Calculated properties

Calculations on a trigonal SiO₂(101̄0)/MgB₉N(0001) stack with r²SCAN+rVV10 yield a work of separation W_sep of 2.46 J m⁻² and an interfacial dipole energy of -0.04 eV.